Computed values

1. an adlayer of atomic P on Co/Si-terminated CoSi2(110), 1.21 nm² cell: r2SCAN+rVV10//rev-vdW-DF2 (remark: not checked against measurements; lies above a mixture of thinner and denser layers in rev-vdW-DF2) ΔEf per adsorbate at 7.4 nm^-2 vs. PH₃(g) and H₂(g), mean -0.87 eV
2. dissociative electron attachment to gas-phase Rh(NH₂)₃ forming NH₂⁻ and Rh(NH₂)₂: r2SCAN-D4//ωB97X-D3(BJ) (remark: not checked against measurements) thermochemical onset at 0 K 2.52 eV